| compound | symmetry | method | interband part of Im ε(ω) at a photon energy of 0.5 eV | interband part of Im ε(ω) at a photon energy of 0.75 eV | interband part of Im ε(ω) at a photon energy of 1 eV | interband part of Im ε(ω) at a photon energy of 1.25 eV | interband part of Im ε(ω) at a photon energy of 1.5 eV | interband part of Im ε(ω) at a photon energy of 2 eV |
|---|---|---|---|---|---|---|---|---|
| AgGa2Al9 | P4/mmm | r2SCAN meta-GGA | 238 | 121 | 69 | 39 | 29 | 15 |